Simulation summary

Al<sub>7</sub>PSb<sub>6</sub> (I-4m2) by N12 -> m<sub>h</sub>* (harmonic average over directions) 0.202 m₀
MnTeO<sub>3</sub> (P2<sub>1</sub>/c) by PBEsol (remark: not the ground state; doubtful) -> m<sub>h</sub>* (harmonic average over directions) 2.302 m₀
HfSn<sub>3</sub>O<sub>8</sub> (hafnium tin oxide) (P2) by r²SCAN -> m<sub>h</sub>* (harmonic average over directions) 2.412 m₀
Rb<sub>4</sub>HfTe<sub>4</sub> (rubidium hafnium telluride) (I-42m) by PBEsol -> m<sub>h</sub>* (harmonic average over directions) 2.100 m₀
K<sub>2</sub>LaYO<sub>4</sub> (potassium lanthanum yttrium oxide) (P2/m) by r²SCAN -> m<sub>h</sub>* (harmonic average over directions) 1.222 m₀, optical transition energy (median) 9.419 eV
SrBiO<sub>3</sub> (strontium bismuth oxide) (P2<sub>1</sub>/c), (010) in-plane biaxial strain of -1.5% by PBEsol (remark: doubtful) -> m<sub>h</sub>* (harmonic average over directions) 0.926 m₀
C<sub>3</sub>H<sub>6</sub>N<sub>8</sub> (P-1), 3 GPa by LDA -> m<sub>h</sub>* (harmonic average over directions) 2.971 m₀
GaIn<sub>2</sub>N<sub>3</sub> (gallium indium nitride) (Imm2) by r²SCAN -> m<sub>h</sub>* (harmonic average over directions) 0.129 m₀, optical transition energy (median) 5.049 eV
Hf2Zr2S5Se3 (Pm), +4.5% shear strain between [100] and [010] by r2SCAN+D3(BJ) -> m<sub>h</sub>* (harmonic average over directions) 0.304 m₀, strain energy E<sub>s</sub> 8.233 meV per atom, shear stress component 2.483 GPa
hexagonal La<sub>2</sub>O<sub>3</sub> (P-3m1), applied [1-100]–[0001] shear of +4.5% by PBEsol (remark: doubtful) -> m<sub>h</sub>* (harmonic average over directions) 1.506 m₀
MgTe (F-43m) by PBEsol -> m<sub>h</sub>* (harmonic average over directions) 0.404 m₀
GeSe<sub>2</sub> (P3<sub>1</sub>21) by MS2 -> m<sub>h</sub>* (harmonic average over directions) 0.794 m₀